rhombohedral BaRh2Sb (R-3m, no. 166); HSE06 hybrid DFT; lowest zone-center optical phonon frequency (negative if imaginary) 53.59 cm⁻¹
L21 ScCu2In; HSE06 hybrid DFT; lowest zone-center optical phonon frequency (negative if imaginary) 119.0 cm⁻¹